Simulation summary

Formula	Symmetry	Functional	Result
Ba2Ni7F18	#2	hybrid DFT (HSE06)	theoretical least direct gap 6.10 eV
Na3Cr2MoO6	#12	r2SCAN+U	other spins edge below the valence band top 0.42 eV; other spins edge above the conduction band bottom 0.85 eV